{"compound": "monoclinic Rb₃ErY₂S₆", "space_group": "C2/m, monoclinic", "method": "r2SCAN+rVV10", "ΔE(VB1–VB2) [eV]": 0.00}